First-principles data

Task: estimate the LAK on r2SCAN geometries result for an O atom (bonded to 2 In, 1 Ga and 1 Zn; to 1 In, 1 Ga and 1 Zn without the defect; 2.95 Å from the defect) at an O vacancy holding one H (charge -1; as H on metal; the missing O was bonded to 1 In, 1 Ga and 2 Zn; nearest metals In at 1.8 Å, Zn at 2.0 Å, Zn at 2.3 Å, Ga at 2.7 Å and Ga at 3.5 Å) in In-Ga-Zn oxide (amorphous, 2:1:1 metal atomic ratio) (remark: such values missed their lab check; a learned potential made the glass; it may ionize in a larger cell; metals trap two of the electrons, and in HSE06 such forms are almost never as stable as charge +1).
Answer: C_Q(¹⁷O) 2.66 MHz

Q: What does DFT-r2SCAN give for an O atom (bonded to 2 Ga and 2 Zn at 1.84 to 2.13 Å) in amorphous Ga-Zn-O with Ga:Zn = 1:5 (quenched, defect-free, sample ID 1) (remark: such values missed their lab check; a learned potential made the glass)?
A: The C_Q(¹⁷O) is 0.70 MHz and the electric-field-gradient (EFG) asymmetry η is 0.86.

Task: estimate the DFT-r2SCAN result for an O atom (bonded to 2 In and 2 Zn at 1.93 to 2.22 Å) in amorphous phase of InGaZnO$_{4}$ (270 K/ps quench) (quenched, defect-free, sample ID 4) (remark: such values missed their lab check; a learned potential made the glass).
Answer: C_Q(¹⁷O) 2.00 MHz and electric-field-gradient (EFG) asymmetry η 0.36

Task: estimate the DFT-r2SCAN result for an O atom (bonded to 1 In and 2 Ga; 3.75 Å from the defect) at an O vacancy holding one H (charge +1; as H on metal; the missing O was bonded to 2 In and 1 Ga; nearest metals In at 1.8 Å, In at 2.0 Å, Ga at 2.8 Å, In at 3.6 Å and Ga at 3.7 Å) in amorphous In-Ga oxide (In:Ga = 1:1) (remark: such values missed their lab check; a learned potential made the glass; includes a lasting rearrangement of the glass).
Answer: C_Q(¹⁷O) 3.65 MHz and electric-field-gradient (EFG) asymmetry η 0.45

Task: estimate the HSE06 on r2SCAN geometries result for an O atom (bonded to 3 In and 1 Ga; 3.92 Å from the defect) at an O vacancy (charge 0; the missing O was bonded to 3 In and 1 Ga; nearest metals In at 2.1 Å, In at 2.1 Å, Ga at 2.2 Å, In at 2.4 Å and In at 2.6 Å) in In-Ga-Zn oxide (amorphous, 3:1:1 metal atomic ratio) (remark: such values missed their lab check; a learned potential made the glass; it may ionize in a larger cell).
Answer: C_Q(¹⁷O) 2.04 MHz

Task: estimate the DFT-r2SCAN result for an O atom (bonded to 1 In and 2 Ga at 1.81 to 2.24 Å) in amorphous In-Ga oxide (In:Ga = 3:1) (defect-free, quenched sample 2) (remark: such values missed their lab check; a learned potential made the glass).
Answer: C_Q(¹⁷O) 5.66 MHz and electric-field-gradient (EFG) asymmetry η 0.23

Q: What does DFT-r2SCAN give for an O atom (bonded to 2 Ga and 1 Zn; 2.66 Å from the defect) at an O vacancy (charge 0; the missing O was bonded to 1 Ga and 3 Zn; nearest metals Ga at 1.4 Å, Zn at 1.7 Å, Zn at 2.0 Å, Zn at 2.2 Å and In at 2.9 Å) in amorphous In-Ga-Zn oxide (In:Ga:Zn = 1:1:2) (remark: such values missed their lab check; a learned potential made the glass)?
A: The C_Q(¹⁷O) is 5.59 MHz and the electric-field-gradient (EFG) asymmetry η is 0.40.

Task: estimate the DFT-r2SCAN result for an O atom (bonded to 2 Ga and 1 Zn; 3.07 Å from the defect) at interstitial H (charge -1; as H on metal; nearest metals Zn at 1.7 Å, In at 1.9 Å, Zn at 2.8 Å, Zn at 2.9 Å and Zn at 3.2 Å) in In-Ga-Zn oxide (amorphous, 1:3:6 metal atomic ratio) (remark: such values missed their lab check; a learned potential made the glass; usually not the lowest form at this charge).
Answer: C_Q(¹⁷O) 5.87 MHz and electric-field-gradient (EFG) asymmetry η 0.54

Task: estimate the HSE06 on r2SCAN geometries result for an O atom (bonded to 2 In and 1 Ga; 3.50 Å from the defect) at an O vacancy (charge 0; the missing O was bonded to 1 In and 3 Ga; nearest metals Ga at 1.3 Å, In at 2.2 Å, Ga at 2.4 Å, Ga at 3.0 Å and In at 3.5 Å) in amorphous In-Ga-O with In:Ga = 1:5 (remark: such values missed their lab check; a learned potential made the glass).
Answer: C_Q(¹⁷O) 4.80 MHz

Q: What does DFT-r2SCAN give for an O atom (bonded to 1 In and 3 Zn at 1.92 to 2.17 Å) in In-Ga-Zn oxide (amorphous, 5:1:6 metal atomic ratio) (quenched, defect-free, sample ID 3) (remark: such values missed their lab check; a learned potential made the glass; the sign means little, as η is near 1)?
A: The C_Q(¹⁷O) is -2.58 MHz and the electric-field-gradient (EFG) asymmetry η is 0.99.

Task: estimate the LAK on r2SCAN geometries result for an O atom (bonded to 2 Ga and 1 Zn; 3.14 Å from the defect) at an O vacancy holding one H (charge -1; as H on metal; the missing O was bonded to 2 In and 1 Ga; nearest metals In at 2.0 Å, In at 2.3 Å, Ga at 2.4 Å, Ga at 3.0 Å and Zn at 3.5 Å) in amorphous In-Ga-Zn oxide (In:Ga:Zn = 3:1:2) (remark: such values missed their lab check; a learned potential made the glass; metals trap two of the electrons, and in HSE06 such forms are almost never as stable as charge +1).
Answer: C_Q(¹⁷O) 5.20 MHz

Q: What does DFT-r2SCAN give for an O atom (bonded to 3 In and 1 Zn; 2.57 Å from the defect) at interstitial H (charge -1; as H on metal; nearest metals In at 1.8 Å, In at 2.0 Å, In at 2.9 Å, In at 3.0 Å and Ga at 3.0 Å) in In-Ga-Zn oxide (amorphous, 4:1:1 metal atomic ratio) (remark: such values missed their lab check; a learned potential made the glass; usually not the lowest form at this charge)?
A: The C_Q(¹⁷O) is 2.80 MHz and the electric-field-gradient (EFG) asymmetry η is 0.82.

Task: estimate the HSE06 on r2SCAN geometries result for an O atom (bonded to 1 In and 2 Ga at 1.85 to 2.14 Å) in In-Ga-Zn oxide (amorphous, 4:2:3 metal atomic ratio) (quenched, defect-free, sample ID 6) (remark: such values missed their lab check; a learned potential made the glass).
Answer: C_Q(¹⁷O) 5.09 MHz

Q: What does HSE06 on r2SCAN geometries give for an O atom (bonded to 3 In and 1 Ga at 2.06 to 2.27 Å) in In-Ga-Zn oxide (amorphous, 10:1:1 metal atomic ratio) (quenched, defect-free, sample ID 3) (remark: such values missed their lab check; a learned potential made the glass)?
A: The C_Q(¹⁷O) is -2.83 MHz.

Task: estimate the DFT-r2SCAN result for an O atom (bonded to 2 In and 2 Ga at 2.03 to 2.12 Å) in amorphous In-Ga oxide (In:Ga = 1:2) (defect-free, quenched sample 2) (remark: such values missed their lab check; a learned potential made the glass).
Answer: C_Q(¹⁷O) -2.36 MHz and electric-field-gradient (EFG) asymmetry η 0.79

Task: estimate the DFT-r2SCAN result for an O atom (bonded to 3 In and 1 Ga at 1.94 to 2.43 Å) in In-Ga-Zn oxide (amorphous, 2:2:1 metal atomic ratio) (quenched, defect-free, sample ID 1) (remark: such values missed their lab check; a learned potential made the glass).
Answer: C_Q(¹⁷O) 3.31 MHz and electric-field-gradient (EFG) asymmetry η 0.47

Q: What does LAK on r2SCAN geometries give for an O atom (bonded to 3 In; 3.08 Å from the defect) at interstitial H (charge -1; as H on metal; nearest metals In at 1.9 Å, In at 2.3 Å, Zn at 2.6 Å, Zn at 2.9 Å and In at 3.2 Å) in amorphous In-Zn oxide (In:Zn = 5:1) (remark: such values missed their lab check; a learned potential made the glass; usually not the lowest form at this charge)?
A: The C_Q(¹⁷O) is 4.21 MHz.

Q: What does DFT-r2SCAN give for an O atom (neighbours Ga at 1.85 Å (which has 4 O), Zn at 1.96 Å (3 O), Zn at 1.99 Å (3 O), Zn at 1.99 Å (4 O); 2.73 Å from the defect) at an O vacancy holding one H (charge +1; as H on metal; the missing O was bonded to 1 Ga and 3 Zn; nearest metals Ga at 1.7 Å, Zn at 1.9 Å, Zn at 2.5 Å, Zn at 2.6 Å and Zn at 3.2 Å) in In-Ga-Zn oxide (amorphous, 1:1:4 metal atomic ratio) (remark: such values missed their lab check; a learned potential made the glass; includes a lasting rearrangement of the glass)?
A: The C_Q(¹⁷O) is -2.09 MHz and the electric-field-gradient (EFG) asymmetry η is 0.42.

Q: What does DFT-r2SCAN give for an O atom (of a hydroxyl; neighbours Zn at 1.94 Å (which has 4 O), Zn at 2.07 Å (4 O), In at 2.38 Å (6 O); H at 0.973 Å; 0.97 Å from the defect) at interstitial H (charge -1; as a hydroxyl; nearest metals In at 2.4 Å, Zn at 2.5 Å, Zn at 2.6 Å, Zn at 2.8 Å and Zn at 2.9 Å) in amorphous In-Zn oxide (In:Zn = 1:3) (remark: such values missed their lab check; a learned potential made the glass; it may ionize in a larger cell; metals trap two of the electrons, and in HSE06 such forms are almost never as stable as charge +1; includes a lasting rearrangement of the glass)?
A: The C_Q(¹⁷O) is -5.99 MHz and the electric-field-gradient (EFG) asymmetry η is 0.44.

Task: estimate the HSE06 on r2SCAN geometries result for an O atom (of a hydroxyl; neighbours Zn at 2.03 Å (which has 5 O), Zn at 2.10 Å (4 O), In at 2.23 Å (5 O); H at 0.976 Å; 0.98 Å from the defect) at interstitial H (charge +1; as a hydroxyl; nearest metals Zn at 2.5 Å, Zn at 2.6 Å, In at 2.8 Å, Zn at 2.9 Å and Zn at 3.0 Å) in In-Ga-Zn oxide (amorphous, 2:1:2 metal atomic ratio) (remark: such values missed their lab check; a learned potential made the glass).
Answer: C_Q(¹⁷O) -6.11 MHz and electric-field-gradient (EFG) asymmetry η 0.33

Q: What does LAK on r2SCAN geometries give for an O atom (bonded to 1 In and 2 Ga; 3.63 Å from the defect) (the lower in coupling of 2 such) at an O vacancy holding two H (charge 0; as two H on metals; the missing O was bonded to 1 Ga and 3 Zn; nearest metals Zn at 1.7 Å, Zn at 1.9 Å, Zn at 1.9 Å, Ga at 2.4 Å and In at 3.5 Å) in In-Ga-Zn oxide (amorphous, 1:2:1 metal atomic ratio) (remark: such values missed their lab check; a learned potential made the glass; includes a lasting rearrangement of the glass)?
A: The C_Q(¹⁷O) is 5.69 MHz.

Q: What does DFT-r2SCAN give for an O atom (bonded to 1 In and 3 Zn at 1.92 to 2.09 Å) in amorphous In-Zn-O with In:Zn = 1:1 (quenched, defect-free, sample ID 3) (remark: such values missed their lab check; a learned potential made the glass)?
A: The C_Q(¹⁷O) is -2.02 MHz and the electric-field-gradient (EFG) asymmetry η is 0.44.

Task: estimate the HSE06 on r2SCAN geometries result for an O atom (bonded to 1 In and 3 Zn; 3.29 Å from the defect) at interstitial H (charge +1; as a hydroxyl; nearest metals Zn at 2.3 Å, Zn at 2.4 Å, In at 2.4 Å, Zn at 2.4 Å and In at 2.8 Å) in amorphous In-Zn-O with In:Zn = 1:2 (remark: such values missed their lab check; a learned potential made the glass).
Answer: C_Q(¹⁷O) 3.40 MHz

Q: What does DFT-r2SCAN give for an O atom (bonded to 2 In and 1 Zn; 3.57 Å from the defect) at an O vacancy holding one H (charge +1; as H on metal; the missing O was bonded to 2 In and 1 Ga; nearest metals Ga at 1.7 Å, In at 2.1 Å, In at 3.3 Å, In at 3.5 Å and Ga at 3.6 Å) in In-Ga-Zn oxide (amorphous, 2:3:1 metal atomic ratio) (remark: such values missed their lab check; a learned potential made the glass)?
A: The C_Q(¹⁷O) is 3.92 MHz and the electric-field-gradient (EFG) asymmetry η is 0.24.